Simulation summary

Task: estimate the rev-vdW-DF2//r²SCAN+rVV10 result for atomic Cl adsorbed on bare rutile SnO2(110) (coverage 0.78 per nm²) (remark: not checked against measurements; depends on the slab's thickness).
Answer: adsorption energy E_ads (negative = exothermic) -1.62 eV and Ead referenced to 0.5 Cl2 -0.20 eV